Q: What does r²SCAN+rVV10 give for the band of the antisymmetric Ge-Si stretch of SiH2 bonded to two Ge (one mode per cell) at the reacting site after the step SiH2(g) → SiH2* (at the two atoms of one dimer (bare Ge and bare Ge)) on clean 2×1-reconstructed Si(001) surface (2.4 nm² cell) (remark: the product may have lower forms; less sure, as it couples to atoms that were held)?
A: The vibrational frequency in the harmonic approximation is 318 cm-1 and the harmonic frequency with H replaced by D is 309 cm-1.

Q: What does HSE06 at r²SCAN's lattice give for a nitrogen–boron defect pair (N_O–B_Si) in α-quartz silica [P3221, #154] (charge +1, C1 symmetry, local vibrational mode: the highest of 3) (remark: its lab check passed, but had no case like this)?
A: The vibrational frequency in the harmonic approximation is 1535 cm-1.